{"compound": "SnF4(001) surface", "system": "reaction Sn(acnac)2* + F* + Hacnac(g) → Sn(acnac)3* + HF(g) (acnac = 4-iminopent-2-en-2-olate) at a top Sn atom (originally bonded to 6 F), 1.65 nm² supercell", "method": "rev-vdW-DF2//r2SCAN+rVV10", "remark": "not checked against measurements; a state may be metastable", "reaction energy ΔE for taking up the ligand [eV]": 0.14}
{"compound": "OH⁻-mediated Si–Ge bond scission in the SiGe model cluster Si(GeH3)(OH)2-GeH3 in water", "system": "1 further explicit water, etchant at 1 mol/L, associative path", "method": "LC-ωPBE-D3(BJ)/SMD//B3LYP-D4", "remark": "this method missed its lab check; with so few waters the barrier may be far off; ωB97M-V's barriers for Ge and SiGe are far above those from measured etch rates", "free energy of activation ΔG_act (25 °C, max. rise from reactants or any prior minimum) [kJ/mol]": 52.0, "log10 of the pseudo-first-order Eyring rate constant per bond in s⁻¹ at 25 °C and 1 mol/L etchant": 3.7}
{"compound": "gas-phase dissociation MnCp(C2H4)(CO)2 → MnCp(CO)2 + C2H4", "method": "B2GP-PLYP-D3(BJ)//ωB97X-D3(BJ)", "remark": "not checked against measurements; the double hybrid and the other functionals disagree; a ground state's spin is unsure; spin-contaminated", "bond cleavage energy at 0 K [eV]": 2.33}
{"compound": "rutile TiO2", "system": "Ir_Ti defect, charge 0, spin 1/2, about C2h symmetry, nucleus: O with 3 Ti at 1.94 to 1.98 Å, 4.57 Å from the atom with the most spin, mean of 4 alike", "method": "r2SCAN on HSE06 geometries", "¹⁷O CQ [MHz]": 1.32, "site spin magnetisation (Voronoi-cell integration) [electrons]": 0.003}
{"compound": "non-crystalline In-Zn oxide of metal composition In:Zn = 2:1", "system": "In atom (bonded to 5 O; to 6 O without the defect; 1.93 Å from the defect) at an O vacancy with one H 3.3 Å away (charge -1; as H on metal; the missing O was bonded to 3 In and 1 Zn; the metals nearest to the vacant site are In at 1.8 Å, In at 1.9 Å, In at 2.0 Å, In at 3.4 Å and In at 3.5 Å)", "method": "LAK on r2SCAN geometries", "remark": "such values missed their lab check, which had only other elements; a learned potential made the glass; metals trap two of the electrons, and in HSE06 such forms are almost never as stable as charge +1", "¹¹⁵In NMR quadrupolar coupling parameter C_Q [MHz]": 157}
{"compound": "[La(C3H2O4)2(H2O)7]− in water", "system": "tricapped trigonal prismatic, singlet, ligand bound by 2 carboxyl O; ligand, in any protonation state: malonate", "method": "B3LYP-D4/C-PCM with no outer waters", "d(O–H) of the most positively charged hydrogen [angstrom]": 0.970, "ZPE [kJ/mol]": 730.8, "co-ordination number of the lanthanum centre": 9}
{"compound": "bare Mo(110)", "system": "intact adsorbed Hf(NEt2)4, coverage 0.65 per nm²", "method": "r2SCAN on r2SCAN+rVV10 geometries", "surface work function in the presence of the adsorbate [eV]": 3.03}
{"compound": "a-SiOCN containing 11 at.% H (Si40O40N18C10H14 cell)", "system": "reaction Si-N + H2S → Si-SH + H-N of one molecule with one Si-N bond, attack on Si bonded to 3 O and 1 N at one representative 1.74 Å bond, leaving N bonded to 1 H and 2 Si, its other bonds at 107° and 139° to the attacked one", "method": "r2SCAN+rVV10", "remark": "this method missed its lab check on reaction energies; the glass is a bond-switching model; the attacked bond doesn't fully break", "ΔG of reaction at 25 °C, 1 bar per gas [eV]": 2.10, "ΔG of reaction at 400 °C, 1 bar per gas [eV]": 2.73, "ΔG of reaction at 900 °C, 1 bar per gas [eV]": 3.53}